DFT results

compound, system, method, remark, ⁷¹Ga quadrupole coupling constant (C_Q) [MHz], asymmetry parameter of the nuclear quadrupole interaction
a-InGaZnO₄ at a low density of 5.53 g/cm³, "Ga atom (bonded to 4 O; 2.88 Å from the defect) at an O vacancy holding one H (charge +1; as H on metal; the missing O was bonded to 2 In and 1 Ga; nearest metals In at 2.1 Å, In at 2.2 Å, Ga at 2.9 Å, Zn at 3.8 Å and Zn at 4.1 Å)", DFT-r2SCAN, such values missed their lab check; a learned potential made the glass, 28.8, 0.24